According to r2SCAN+SOC, LaPt2Ga (space group Pnma) has an electronic density of states near the Fermi level (within about 0.4 eV) of 0.494 states/eV per atom.
At the r2SCAN+rVV10 level, a neutral Mn vacancy in YMn2Al5 (space group I4/mmm) (32-atom cell) shows an electronic density of states near the Fermi level (within about 0.4 eV) of 0.422 states/eV per atom, a spin polarisation near the Fermi level of -27.54 %, a total spin magnetic moment of the cell of 21.92 μ_B and a maximum local spin moment of 3.335 μ_B.
At the HSE06 level, Mn2B (space group I4/mcm) shows an electronic density of states near the Fermi level (within about 0.4 eV) of 0.582 states/eV per atom.
According to r2SCAN, Pd3AuBi6Sb2 (space group R-3) has an electronic density of states near the Fermi level (within about 0.4 eV) of 0.413 states/eV per atom.
According to BEEF-vdW, a neutral aluminum vacancy (V_{Al}) (4-fold site) in LaAl4 (space group I4/mmm) (25-atom cell) has an electronic density of states near the Fermi level (within about 0.4 eV) of 0.487 states/eV per atom.
According to TM, ZrTi4 (space group C2/m) has an electronic density of states near the Fermi level (within about 0.4 eV) of 1.548 states/eV per atom.
At the HISS level, a neutral titanium vacancy (V_{Ti}) in O3-NaTiS2 (space group R-3m) (28-atom cell) shows an electronic density of states near the Fermi level (within about 0.4 eV) of 0.268 states/eV per atom.
According to HSE06, an iodine-for-tellurium substitution (I_{Te}) in Nb5Te4 (space group I4/m) (1 in 12) (remark: doubtful: the average over energy may be far from the value at the Fermi level itself, and can even change the other way) has an electronic density of states near the Fermi level (within about 0.4 eV) of 0.263 states/eV per atom.
According to r2SCAN-L, BaMg2AuZn (space group I4mm) has an electronic density of states near the Fermi level (within about 0.4 eV) of 0.652 states/eV per atom.
According to r2SCAN+SOC, Ni5Ge3 (space group P6_3/mcm) has an electronic density of states near the Fermi level (within about 0.4 eV) of 0.393 states/eV per atom.
According to PBEsol, La6ZnGa5 (space group Immm) has an electronic density of states near the Fermi level (within about 0.4 eV) of 0.775 states/eV per atom.
At the r2SCAN level, a neutral Ti vacancy (15-fold site) in Ti10FeSb5 (space group C2) (32-atom cell) (remark: doubtful) shows an electronic density of states near the Fermi level (within about 0.4 eV) of 0.889 states/eV per atom, a spin polarisation near the Fermi level of 4.35 %, a total spin magnetic moment of the cell of 1.914 μ_B and a maximum local spin moment of 2.541 μ_B.
According to r2SCAN+rVV10, Ti2Ni2Al (space group P4/mbm) has an electronic density of states near the Fermi level (within about 0.4 eV) of 0.614 states/eV per atom.
At the MS0 level, LaYS2 (space group R-3m) shows an electronic density of states near the Fermi level (within about 0.4 eV) of 0.462 states/eV per atom.
At the r2SCAN level, an indium-for-magnesium substitution (In_{Mg}) (next to 8 Mg and 4 Sc) in Mg5Sc4 (space group I4/mmm) (5% In) shows an electronic density of states near the Fermi level (within about 0.4 eV) of 0.905 states/eV per atom.
At the r2SCAN+D4 level, a neutral aluminum vacancy (V_{Al}) (4-fold site) in ZnAl5S8 (space group I-4m2) (28-atom cell) shows an electronic density of states near the Fermi level (within about 0.4 eV) of 0.227 states/eV per atom.